Within DFT-HSE06, MgCd2Hg2Se5 [I-4m2] is found to have a computed min. direct gap of 0.970 eV.
MnPd2In [I4/mmm] was studied in MACE-MPA-0 (machine-learned potential) (remark: doubtful: it relaxed to a cell whose proportions differ from the given one's by over 8%), where its average volume per atom equals 16 Å3/atom.
Ag2CuIn2 [C2/m, No. 12] (ε_biax = -1.5% in the (010) plane) was studied in DFT-r2SCAN, where its average volume per atom equals 18 Å3/atom.
Within HSEsol, CoRuCu10 [Cm, No. 8] (Imm2 ordering) is found to have a density of states N(E) averaged over approximately E_F ± 0.4 eV of 0.309 states/eV per atom, a spin polarization P close to the Fermi level of 4.41 % and a largest on-site spin moment of 2.176 μB.